Computed values

r²SCAN gives Fe$_{2}$Pt$_{7}$ in P$\bar{3}$1m a density of 18.43 g/cm³, a cohesive energy of 5.67 eV/atom and a states at Fermi level of 0.599 per eV per atom.
r²SCAN+rVV10 gives CsPaAs$_{2}$ in R$\bar{3}$m a density of 6.51 g/cm³, an energy above competing phases of -52 meV/atom and a cohesive energy of 4.43 eV/atom.
r²SCAN+rVV10 predicts that TiGeSe in P4/nmm has a density of 6.53 g/cm³, an energy above competing phases of 17 meV/atom, a cohesive energy of 4.79 eV/atom and a states at Fermi level of 0.23 per eV per atom.
LDA predicts that Heusler LiIrGa$_{2}$ has a density of 10.64 g/cm³, an energy above competing phases of -15 meV/atom and a states at Fermi level of 0.37 per eV per atom.